First-principles data

A Zn atom (bonded to 4 O at 1.95 to 2.01 Å) in amorphous In-Zn-O with In:Zn = 1:1 (undefected host, quenched structure no. 4) was studied in r2SCAN (remark: such values missed their lab check; a learned potential made the glass), where its ⁶⁷Zn quadrupole coupling constant (C_Q) equals 25.1 MHz and its asymmetry η_Q of the quadrupole coupling tensor equals 0.03.
A Zn atom (neighbours O at 1.90, 1.98 and 2.05 Å; H at 1.63 Å; nearest metal In at 3.26 Å; 1.63 Å from the defect) at an O vacancy holding two H (charge 0; as two H on metals; the missing O was bonded to 1 In, 1 Ga and 1 Zn; nearest metals Zn at 2.6 Å, In at 2.6 Å, Ga at 2.7 Å, Zn at 2.9 Å and Zn at 3.2 Å) in low-density amorphous structure of InGaZnO4 at 5.53 grams per cubic centimetre was studied in HSE06 on r2SCAN geometries (remark: such values missed their lab check; a learned potential made the glass), where its ⁶⁷Zn quadrupole coupling constant (C_Q) equals -15.6 MHz and its asymmetry η_Q of the quadrupole coupling tensor equals 0.84.
Within LAK on r2SCAN geometries, a Zn atom (bonded to 4 O; 3.75 Å from the defect) at interstitial H (charge +1; as a hydroxyl; nearest metals Zn at 2.1 Å, Zn at 2.4 Å, In at 2.6 Å, In at 2.7 Å and Zn at 2.7 Å) in amorphous In-Zn-O with In:Zn = 1:3 (remark: such values missed their lab check; a learned potential made the glass; includes a lasting rearrangement of the glass) is found to have a ⁶⁷Zn quadrupole coupling constant (C_Q) of 15.4 MHz.
A Zn atom (bonded to 4 O; 3.10 Å from the defect) at interstitial H (charge -1; as H on metal; nearest metals In at 1.8 Å, Zn at 2.0 Å, In at 2.8 Å, In at 2.9 Å and Ga at 2.9 Å) in non-crystalline In–Ga–Zn oxide with [In]:[Ga]:[Zn] = 2:1:1 was studied in LAK on r2SCAN geometries (remark: such values missed their lab check; a learned potential made the glass; usually not the lowest form at this charge), where its ⁶⁷Zn quadrupole coupling constant (C_Q) equals 14.8 MHz.
Within HSE06 on r2SCAN geometries, a Zn atom (bonded to 4 O at 1.94 to 2.09 Å) in non-crystalline In–Ga–Zn oxide with [In]:[Ga]:[Zn] = 1:1:2 (undefected host, quenched structure no. 6) (remark: such values missed their lab check; a learned potential made the glass; the sign means little, as η is near 1) is found to have a ⁶⁷Zn quadrupole coupling constant (C_Q) of -9.6 MHz.
Within HSE06 on r2SCAN geometries, a Zn atom (bonded to 5 O at 1.98 to 2.35 Å) in non-crystalline In–Ga–Zn oxide with [In]:[Ga]:[Zn] = 1:3:6 (undefected host, quenched structure no. 3) (remark: such values missed their lab check; a learned potential made the glass) is found to have a ⁶⁷Zn quadrupole coupling constant (C_Q) of 29.5 MHz.
Within r2SCAN, a Zn atom (bonded to 4 O at 1.89 to 2.02 Å) in non-crystalline In–Ga–Zn oxide with [In]:[Ga]:[Zn] = 3:1:2 (undefected host, quenched structure no. 1) (remark: such values missed their lab check; a learned potential made the glass) is found to have a ⁶⁷Zn quadrupole coupling constant (C_Q) of 17.9 MHz and an asymmetry η_Q of the quadrupole coupling tensor of 0.19.
A Zn atom (bonded to 4 O; 2.79 Å from the defect) at interstitial H (charge +1; as a hydroxyl; nearest metals Zn at 2.5 Å, In at 2.7 Å, Zn at 2.8 Å, Ga at 3.0 Å and Zn at 3.0 Å) in amorphous In-Ga-Zn oxide (In:Ga:Zn = 1:3:2) was studied in LAK on r2SCAN geometries (remark: such values missed their lab check; a learned potential made the glass), where its ⁶⁷Zn quadrupole coupling constant (C_Q) equals -22.3 MHz.
Within r2SCAN, a Zn atom (bonded to 3 O; to 4 O without the defect; 1.63 Å from the defect) at an O vacancy holding one H (charge -1; as H on metal; the missing O was bonded to 4 Zn; nearest metals Zn at 1.4 Å, Zn at 1.6 Å, Zn at 1.8 Å, Zn at 2.2 Å and Zn at 3.6 Å) in amorphous Ga-Zn-O with Ga:Zn = 1:5 (remark: such values missed their lab check; a learned potential made the glass; metals trap two of the electrons, and in HSE06 such forms are almost never as stable as charge +1) is found to have a ⁶⁷Zn quadrupole coupling constant (C_Q) of -10.9 MHz and an asymmetry η_Q of the quadrupole coupling tensor of 0.45.
Within r2SCAN, a Zn atom (bonded to 4 O at 1.95 to 1.99 Å) in non-crystalline In–Ga–Zn oxide with [In]:[Ga]:[Zn] = 2:1:2 (undefected host, quenched structure no. 1) (remark: such values missed their lab check; a learned potential made the glass) is found to have a ⁶⁷Zn quadrupole coupling constant (C_Q) of -10.2 MHz and an asymmetry η_Q of the quadrupole coupling tensor of 0.80.
Within HSE06 on r2SCAN geometries, a Zn atom (bonded to 4 O; 2.39 Å from the defect) at interstitial H (charge +1; as a hydroxyl; nearest metals Zn at 2.4 Å, In at 2.7 Å, Ga at 2.8 Å, In at 2.8 Å and Zn at 3.0 Å) in non-crystalline In–Ga–Zn oxide with [In]:[Ga]:[Zn] = 5:1:3 (remark: such values missed their lab check; a learned potential made the glass) is found to have a ⁶⁷Zn quadrupole coupling constant (C_Q) of 19.2 MHz.
Within LAK on r2SCAN geometries, a Zn atom (bonded to 4 O; to 5 O without the defect; 2.69 Å from the defect) at interstitial H (charge +1; as a hydroxyl; nearest metals Zn at 2.4 Å, Zn at 2.4 Å, Zn at 2.6 Å, Zn at 2.7 Å and Zn at 2.7 Å) in amorphous In-Zn-O with In:Zn = 1:5 (remark: such values missed their lab check; a learned potential made the glass) is found to have a ⁶⁷Zn quadrupole coupling constant (C_Q) of 24.2 MHz.
Within HSE06 on r2SCAN geometries, a Zn atom (bonded to 3 O and 1 H; to 4 O without the defect; 1.72 Å from the defect) at interstitial H (charge -1; as H on metal; nearest metals Zn at 1.7 Å, Zn at 1.7 Å, Ga at 2.8 Å, Zn at 3.0 Å and In at 3.1 Å) in non-crystalline In–Ga–Zn oxide with [In]:[Ga]:[Zn] = 5:1:6 (remark: such values missed their lab check; a learned potential made the glass; usually not the lowest form at this charge) is found to have a ⁶⁷Zn quadrupole coupling constant (C_Q) of 18.6 MHz.
Within r2SCAN, a Zn atom (bonded to 4 O; 2.35 Å from the defect) at an O vacancy (charge +2; the missing O was bonded to 1 Ga and 2 Zn; nearest metals Zn at 2.0 Å, Ga at 2.1 Å, Zn at 2.3 Å, In at 3.5 Å and Ga at 3.6 Å) in amorphous In-Ga-Zn oxide (In:Ga:Zn = 4:2:3) (remark: such values missed their lab check; a learned potential made the glass) is found to have a ⁶⁷Zn quadrupole coupling constant (C_Q) of 40.1 MHz and an asymmetry η_Q of the quadrupole coupling tensor of 0.86.
Within r2SCAN, a Zn atom (bonded to 4 O; 3.92 Å from the defect) at an O vacancy holding two H (charge 0; as two H on metals; the missing O was bonded to 4 In; nearest metals In at 2.3 Å, In at 2.6 Å, In at 2.6 Å, In at 2.8 Å and Zn at 3.0 Å) in amorphous In-Zn-O with In:Zn = 1:2 (remark: such values missed their lab check; a learned potential made the glass; the sign means little, as η is near 1) is found to have a ⁶⁷Zn quadrupole coupling constant (C_Q) of 15.6 MHz and an asymmetry η_Q of the quadrupole coupling tensor of 0.90.
A Zn atom (bonded to 4 O at 1.91 to 2.15 Å) in non-crystalline In–Ga–Zn oxide with [In]:[Ga]:[Zn] = 4:1:1 (undefected host, quenched structure no. 2) was studied in LAK on r2SCAN geometries (remark: such values missed their lab check; a learned potential made the glass), where its ⁶⁷Zn quadrupole coupling constant (C_Q) equals 35.5 MHz.